Computed values

| Crystal | Theory | Remark | ΔE_sub of O relative to the most stable O state there [eV] | Energy difference between interstitial O and the most stable state of O there [eV] |
|---|---|---|---|---|
| oxygen diffusing through bulk ruthenium | RPBE+D4 | the same calculation in r2SCAN missed its lab check | 0.35 | 0.00 |
| O diffusion within the Σ5 symmetric tilt grain boundary with (210) boundary plane and [001] tilt axis in fcc Ir | DFT (r2SCAN) | this method missed its lab check | 0.25 | 0.00 |